First-principles data

crystal	space group	system	theory	calculated band gap [eV]	observed
zircon-type LuVO4	I41/amd	on the r2SCAN structure	G0W0 from PBE	4.9	band gap = 3.8 eV (single crystal)
Lu3AlO6	R-3	-	GW (G0W0 from r2SCAN)	6.9	-
Na₄Ce₃MnSe₈	R3̄m, #166	-	HSE06	1.0	-
Li₃Cr₂HfS₆	C2/m, #12	-	HSE06	0.6	-